First-principles data

At the r²SCAN+rVV10//rev-vdW-DF2 level, the reaction Rh(EtCp)(cod)(g) + 81/2 O3(g) → Rh(s) + 15 CO2(g) + 81/2 O2(g) + 21/2 H2O(g) (cod: 1,5-cyclooctadiene) (remark: this method missed its lab check, putting depositions too far uphill) shows an E$_{elec}$(products) − E$_{elec}$(reactants) of -155.69 eV, a Gibbs reaction energy at 200 °C, all gases at 1 bar each of -172.26 eV, a Gibbs reaction energy at 300 °C, all gases at 1 bar each of -175.85 eV and a Gibbs reaction energy at 400 °C, all gases at 1 bar each of -179.35 eV.
At the optB88-vdW//rev-vdW-DF2 level, the reaction Ru(cymene)(tmm)(g) + 38 O3(g) → Ru(s) + 14 CO2(g) + 38 O2(g) + 10 H2O(g) (cymene: p-cymene, tmm: trimethylenemethane) (remark: this method missed its lab check, putting depositions too far uphill) shows an E$_{elec}$(products) − E$_{elec}$(reactants) of -130.56 eV, a Gibbs reaction energy at 200 °C, all gases at 1 bar each of -145.88 eV, a Gibbs reaction energy at 300 °C, all gases at 1 bar each of -149.21 eV and a Gibbs reaction energy at 400 °C, all gases at 1 bar each of -152.45 eV.